At the r²SCAN+U level, copper metavanadate (CuV2O6) (No. 2) (remark: without scattering by spins) shows a lattice thermal conductivity along a at 300 K by the Boltzmann equation in r2SCAN+U of 7.32 W/(m K), a lattice thermal conductivity along b at 300 K by the Boltzmann equation in r2SCAN+U of 4.70 W/(m K), a lattice thermal conductivity along c at 300 K by the Boltzmann equation in r2SCAN+U of 4.52 W/(m K), a lattice thermal conductivity in its best direction at 300 K by the Boltzmann equation in r2SCAN+U of 7.74 W/(m K) and a mean lattice thermal conductivity with one isotope of each element at 300 K by the Boltzmann equation in r2SCAN+U of 5.16 W/(m K).
At the r²SCAN, from the optical spectrum level, Hf8C4N3 (No. 12) shows a plasma energy of the free electrons of 3.78 eV.
According to r²SCAN, Ho6NpO12 (R-3) (remark: 4f moments left out; the magnetic order is undecided) has a largest atomic moment of 1.02 μB, a magnetisation of 0.04 T and a lead of parallel spins over the best other order of 0.0 meV per magnetic atom.
According to r²SCAN's bands fitted to HSE06's (with spin-orbit coupling), CdBe4Te5 (I-4m2) has a band gap of the bands used, in HSE06 with spin-orbit coupling of 2.21 eV.
At the r²SCAN level, ordered In1.5Ga0.5O3 (No. 206) shows a magnetic moment of 0.0 μB/atom.
According to r²SCAN+U, MgVO3 (Cmcm) has a free path beyond which half of the heat is carried at 300 K by the Boltzmann equation in r2SCAN+U of 66.2 nm and a share of the heat-carrying phonons' scattering that is by four-phonon collisions at 300 K by the Boltzmann equation in r2SCAN+U of 21.9 %.
According to phonons alone in r²SCAN, at 300 K, HfTi2P (Cmcm) has a mean free path of electrons at 300 K in r2SCAN of 4.9 nm.
According to r²SCAN, Zr3Sc2N4 (No. 12) has a bulk modulus of 198 GPa.
According to Boltzmann equation in the hybrid HSE06, ytterbium telluride (YbTe) (No. 225) has a share of the lattice thermal conductivity that is tunnelling between modes at 300 K by the Boltzmann equation in HSE06 of 0.55 %, a ratio of the best direction's lattice thermal conductivity to the worst's at 300 K by the Boltzmann equation in HSE06 of 1.00, a lattice thermal conductivity in HSE06 at 300 K in the worst direction of 7.00 W/(m K), a mean width of the phonons, as a share of their frequency, at 300 K by the Boltzmann equation in HSE06 of 1.00 % and a mean lattice thermal conductivity at 300 K by the Boltzmann equation in HSE06 of 6.97 W/(m K). In experiments on it, the thermal conductivity is 2.01 W/(m K) (300 K, lattice part, approximate).
According to r²SCAN+rVV10, Zn3Au9Sr2 (No. 21) has a formation energy of -0.5 eV/atom.
According to r²SCAN, a (0001)-oriented Cd3Sc9O2 surface (No. 164) has a work function of 4.0 eV.
According to r²SCAN, a (310)-oriented Sn2Hg2Ba surface (No. 12) has a work function of 3.8 eV.